Formula	Space group	System	Theory	Result
(001)-oriented HfSnO₄ surface	No. 13	film thickness 10.5 Å	HSE06	calculated minimum direct band gap 4.106 eV
(001)-oriented Ru₃Rh₂CoAl₆ surface	No. 71	film thickness 6.3 Å	r2SCAN	vacuum work function 4.75 eV
BaCaMg₄Bi₄	No. 65	-	HSE06	ΔE_f -0.63 eV/atom
Nb₂C	No. 164	Zr atom occupying a Nb lattice site (Zr(Nb)), sublattice concentration 1/18	MS-PBEl	mean density of states in a window of roughly ±0.4 eV centred on E_F 0.493 states/eV per atom
Ge₄SeTe₃	No. 6	neutral Te-site vacancy (V(Te)) (site 2 of 2), 32-atom host supercell	r2SCAN	average displacement of first-nearest-neighbor atoms away from the defect site -0.327 Å; maximum host-atom displacement 0.917 Å
Nb₃Se₄	No. 176	Br atom occupying a Se lattice site (Br(Se)) (6-fold site), sublattice concentration 1/24	r2SCAN+SOC	mean density of states in a window of roughly ±0.4 eV centred on E_F 0.390 states/eV per atom
(100)-oriented ScGe₂ surface	No. 63	film thickness 3.9 Å	PBEsol	mean density of states in a window of roughly ±0.2 eV centred on E_F 0.921 states/eV per atom
Cu2Si	P-62m	-	PBEsol	lowest optical-branch frequency at the BZ center (negative for an imaginary mode) 87.24 cm^-1